{"compound": "perovskite SrTiO3", "system": "(110) film at 0% biaxial strain, space group R3c, pseudocubic axes a ≤ b", "method": "PBEsol", "remark": "the same calculation in PBEsol on the r2SCAN+rVV10 structure missed its lab check; its symmetry isn't settled", "a-axis high-frequency permittivity ε∞": 6.15, "relative permittivity at optical frequencies for E ∥ b": 6.15, "electronic (ion-clamped) permittivity along c": 6.19}
{"compound": "RP-phase Sr3Ti2O7 with 4 Pb_Sr per 2 f.u.", "system": "lowest arrangement found, stress-free, space group P-1, the ideal Ruddlesden-Popper cell's axes a ≤ b", "method": "LDA", "remark": "the same calculation in PBEsol on the r2SCAN+rVV10 structure missed its lab check; functionals give different space groups", "a-axis high-frequency permittivity ε∞": 7.18, "relative permittivity at optical frequencies for E ∥ b": 6.62, "electronic (ion-clamped) permittivity along c": 6.97}
{"compound": "perovskite BaTiO3 with 2 Y for Ba and 1 Ba vacancy in 8 formula units", "system": "lowest arrangement found, stress-free, space group P4mm, pseudocubic axes a ≤ b ≤ c", "method": "PBEsol", "remark": "the same calculation in PBEsol on the r2SCAN+rVV10 structure missed its lab check; functionals give different forms of the perovskite cell", "a-axis high-frequency permittivity ε∞": 5.85, "relative permittivity at optical frequencies for E ∥ b": 5.85, "electronic (ion-clamped) permittivity along c": 4.97}
{"compound": "rutile TiO2 with 2 Sc for Ti and 1 O vacancy in 8 formula units", "system": "lowest arrangement found, (001) film at -2% biaxial strain, space group Imm2, the ideal rutile cell's axes a ≤ b", "method": "PBEsol on r2SCAN+rVV10 geometries", "remark": "this method missed its lab check", "a-axis high-frequency permittivity ε∞": 5.87, "relative permittivity at optical frequencies for E ∥ b": 5.87, "electronic (ion-clamped) permittivity along c": 6.45}
{"compound": "perovskite SrTiO3 with 4 Ba for Sr in 8 formula units", "system": "one quasi-random cell, (111) film at +2% biaxial strain, space group Cc, pseudocubic axes a ≤ b ≤ c", "method": "PBEsol", "remark": "the same calculation in PBEsol on the r2SCAN+rVV10 structure missed its lab check; for one orientation of the dopants", "a-axis high-frequency permittivity ε∞": 5.76, "relative permittivity at optical frequencies for E ∥ b": 5.79, "electronic (ion-clamped) permittivity along c": 5.79}
{"compound": "Ruddlesden-Popper-type Sr4Ti3O10", "system": "stress-free, space group Cmce, the ideal Ruddlesden-Popper cell's axes a ≤ b", "method": "LDA", "remark": "the same calculation in PBEsol on the r2SCAN+rVV10 structure missed its lab check", "a-axis high-frequency permittivity ε∞": 5.76, "relative permittivity at optical frequencies for E ∥ b": 5.76, "electronic (ion-clamped) permittivity along c": 5.53}
{"compound": "rock-salt MgO", "system": "(001) film at +1% biaxial strain, space group I4/mmm, pseudocubic axes a ≤ b", "method": "PBEsol on r2SCAN+rVV10 geometries", "remark": "this method missed its lab check", "a-axis high-frequency permittivity ε∞": 3.18, "relative permittivity at optical frequencies for E ∥ b": 3.18, "electronic (ion-clamped) permittivity along c": 3.14}
{"compound": "F-substituted anatase TiO2 with 4 F on the O sublattice and 1 vacancy on the Ti sublattice per 8 f.u.", "system": "space group P2, fully optimized lattice, most stable atomic arrangement found, axes referred to ideal anatase with a ≤ b", "method": "PBEsol on r2SCAN+rVV10 geometries", "remark": "this method missed its lab check", "a-axis high-frequency permittivity ε∞": 5.45, "relative permittivity at optical frequencies for E ∥ b": 5.45, "electronic (ion-clamped) permittivity along c": 5.16}
{"compound": "perovskite BaTiO3 with 6 Zr for Ti in 8 formula units", "system": "one quasi-random cell, stress-free, space group Cmc21, pseudocubic axes a ≤ b ≤ c", "method": "PBEsol", "remark": "the same calculation in PBEsol on the r2SCAN+rVV10 structure missed its lab check", "a-axis high-frequency permittivity ε∞": 5.21, "relative permittivity at optical frequencies for E ∥ b": 5.21, "electronic (ion-clamped) permittivity along c": 5.02}
{"compound": "KTaO3 (perovskite)", "system": "biaxially strained (001) film, ε = +1%, Amm2 structure, pseudocubic axes apc ≤ bpc", "method": "PBEsol on r2SCAN+rVV10 geometries", "remark": "this method missed its lab check", "a-axis high-frequency permittivity ε∞": 5.32, "relative permittivity at optical frequencies for E ∥ b": 5.32, "electronic (ion-clamped) permittivity along c": 5.41}
{"compound": "anatase polymorph of TiO2 with 2 Zn and 4 Ta incorporated substitutionally at Ti sites for every 12 formula units", "system": "lowest-energy configuration found, relaxed to zero stress, space group P-1, parent anatase axes with a ≤ b", "method": "PBEsol", "remark": "the same calculation in PBEsol on the r2SCAN+rVV10 structure missed its lab check", "a-axis high-frequency permittivity ε∞": 5.89, "relative permittivity at optical frequencies for E ∥ b": 5.89, "electronic (ion-clamped) permittivity along c": 5.39}
{"compound": "RP-phase Sr3Ti2O7 with 1 Pb_Sr per 2 f.u.", "system": "stress-free, space group P1, the ideal Ruddlesden-Popper cell's axes a ≤ b", "method": "PBEsol", "remark": "the same calculation in PBEsol on the r2SCAN+rVV10 structure missed its lab check", "a-axis high-frequency permittivity ε∞": 6.04, "relative permittivity at optical frequencies for E ∥ b": 5.96, "electronic (ion-clamped) permittivity along c": 5.72}